Calculated properties

At the r²SCAN level, a neutral Hf vacancy in B33 HfPt (Cmcm) (24-atom cell, Hf-rich) shows a defect formation enthalpy ΔH_f of 3.96 eV.